First-principles data

AlGaS3 in #8 by HSE06@PBE -> calculated band gap 2.22 eV
ZrTe2 in P-3m1, at 3 GPa by GGA-PBE -> DOS near E_F (about ±0.2 eV) 0.356 states/eV per atom, Fermi-surface average of v_F 5.901 10⁵ m/s